Computed values

* Ga4HgAs4Se (R3m), fluorine on the selenium site, in the growth environment that most promotes this defect: r2SCAN+rVV10 with HSE06 band edges formation energy (E_F = E_g/2) 0.74 eV
* In2Sn3S7 (P21/m), (101) surface, ending in Sn over S, from the bulk band edges: r2SCAN electron affinity (EA) 5.04 eV